First-principles data

amorphous InGaZnO_x (In/Ga/Zn molar ratio 1/1/2), 11 O atoms (those within 4 Å of the defect) at an O vacancy (charge 0; the missing O was bonded to 2 Ga and 1 Zn; nearest metals Ga at 1.5 Å, Ga at 1.7 Å, Zn at 2.0 Å, Zn at 3.5 Å and Ga at 3.6 Å) by r2SCAN (remark: not checked against measurements; a learned potential made the glass) => initial-state contribution to the mean oxygen 1s binding-energy shift from the same atoms in the absence of the defect 0.02 eV
a-In-Ga-O (cation ratio In:Ga = 2:1), 14 O atoms (those within 4 Å of the defect) at an O vacancy (charge 0; the missing O was bonded to 1 In and 2 Ga; nearest metals Ga at 1.5 Å, In at 2.1 Å, Ga at 2.1 Å, In at 3.0 Å and In at 3.5 Å) by r2SCAN (remark: not checked against measurements; a learned potential made the glass) => initial-state contribution to the mean oxygen 1s binding-energy shift from the same atoms in the absence of the defect 0.07 eV
a-Ga-Zn-O (cation ratio Ga:Zn = 1:5), 10 O atoms (those within 4 Å of the defect) at an O vacancy holding one H (charge +1; as H on metal; the missing O was bonded to 1 Ga and 3 Zn; nearest metals Zn at 1.7 Å, Zn at 2.1 Å, Zn at 2.2 Å, Ga at 3.0 Å and Zn at 3.4 Å) by r2SCAN (remark: not checked against measurements; a learned potential made the glass; without the cell's charged background, about 0.2 eV higher per unit of positive charge) => initial-state contribution to the mean oxygen 1s binding-energy shift from the same atoms in the absence of the defect 0.02 eV
amorphous Ga-Zn oxide (Ga:Zn = 1:2), 11 non-hydroxyl O atoms (those within 4 Å of the defect) at interstitial H (charge +1; as a hydroxyl; nearest metals Ga at 2.4 Å, Zn at 2.5 Å, Zn at 2.6 Å, Zn at 2.8 Å and Ga at 2.9 Å) by r2SCAN (remark: not checked against measurements; a learned potential made the glass; includes a lasting rearrangement of the glass; without the cell's charged background, about 0.2 eV higher per unit of positive charge) => initial-state contribution to the mean oxygen 1s binding-energy shift from the same atoms in the absence of the defect 0.07 eV
a-In-Zn-O (cation ratio In:Zn = 1:5), 13 O atoms (those within 4 Å of the defect) at an O vacancy (charge 0; the missing O was bonded to 1 In and 3 Zn; nearest metals Zn at 1.5 Å, Zn at 2.0 Å, Zn at 2.4 Å, In at 2.5 Å and Zn at 3.1 Å) by r2SCAN (remark: not checked against measurements; a learned potential made the glass) => initial-state contribution to the mean oxygen 1s binding-energy shift from the same atoms in the absence of the defect 0.07 eV
a-In-Ga-O (cation ratio In:Ga = 1:2), 12 O atoms (those within 4 Å of the defect) at an O vacancy (charge +2; the missing O was bonded to 1 In and 2 Ga; nearest metals Ga at 2.4 Å, In at 2.5 Å, Ga at 2.5 Å, In at 3.1 Å and Ga at 3.6 Å) by r2SCAN (remark: not checked against measurements; a learned potential made the glass; includes a lasting rearrangement of the glass; without the cell's charged background, about 0.2 eV higher per unit of positive charge) => initial-state contribution to the mean oxygen 1s binding-energy shift from the same atoms in the absence of the defect 0.03 eV
a-In-Zn-O (cation ratio In:Zn = 1:3), 13 O atoms (those within 4 Å of the defect) at an O vacancy (charge +2; the missing O was bonded to 4 Zn; nearest metals Zn at 2.2 Å, Zn at 2.4 Å, Zn at 2.5 Å, Zn at 2.8 Å and Zn at 3.5 Å) by r2SCAN (remark: not checked against measurements; a learned potential made the glass; without the cell's charged background, about 0.2 eV higher per unit of positive charge) => initial-state contribution to the mean oxygen 1s binding-energy shift from the same atoms in the absence of the defect 0.25 eV
amorphous InGaZnO_x (In/Ga/Zn molar ratio 10/1/1), 14 O atoms (those within 4 Å of the defect) at an O vacancy holding one H (charge +1; as H on metal; the missing O was bonded to 4 In; nearest metals In at 2.0 Å, In at 2.5 Å, In at 2.6 Å, In at 3.4 Å and In at 4.2 Å) by r2SCAN (remark: not checked against measurements; a learned potential made the glass; without the cell's charged background, about 0.2 eV higher per unit of positive charge) => initial-state contribution to the mean oxygen 1s binding-energy shift from the same atoms in the absence of the defect -0.05 eV
amorphous InGaZnO_x (In/Ga/Zn molar ratio 3/2/1), 12 O atoms (those within 4 Å of the defect) at interstitial H (charge -1; as H on metal; nearest metals In at 1.9 Å, In at 1.9 Å, Zn at 2.3 Å, In at 2.7 Å and Ga at 3.3 Å) by r2SCAN (remark: not checked against measurements; a learned potential made the glass; usually not the lowest form at this charge; without the cell's charged background, about 0.2 eV higher per unit of positive charge) => initial-state contribution to the mean oxygen 1s binding-energy shift from the same atoms in the absence of the defect -0.06 eV
amorphous InGaZnO4 of low density (5.53 g/cm³), 16 O atoms (those within 4 Å of the defect) at an O vacancy with one H 2.6 Å away (charge -1; as H on metal; the missing O was bonded to 2 In and 1 Zn; the metals nearest to the vacant site are In at 1.5 Å, In at 1.9 Å, Zn at 3.3 Å, Zn at 3.4 Å and Zn at 3.5 Å) by r2SCAN (remark: not checked against measurements; a learned potential made the glass; the structure isn't a minimum in HSE06; metals trap two of the electrons, and in HSE06 such forms are almost never as stable as charge +1; without the cell's charged background, about 0.2 eV higher per unit of positive charge) => initial-state contribution to the mean oxygen 1s binding-energy shift from the same atoms in the absence of the defect 0.09 eV